First-principles data

amorphous InGaZnO4 of low density (5.53 g/cm³), O atom (bonded to 1 In and 2 Zn; 3.62 Å from the defect) at an O vacancy (charge +2; the missing O was bonded to 2 In, 1 Ga and 1 Zn; nearest metals Ga at 2.2 Å, In at 2.3 Å, In at 2.6 Å, Zn at 3.7 Å and Zn at 3.7 Å) / DFT-r2SCAN (remark: not checked against measurements; a learned potential made the glass; includes a lasting rearrangement of the glass; without the cell's charged background, about 0.2 eV higher per unit of positive charge; with the core hole its sign may differ) / initial-state O 1s binding energy relative to the average for oxygen in the defect-free film -0.27 eV / O 1s BE shift (initial state only, same atom, defective minus pristine) -0.32 eV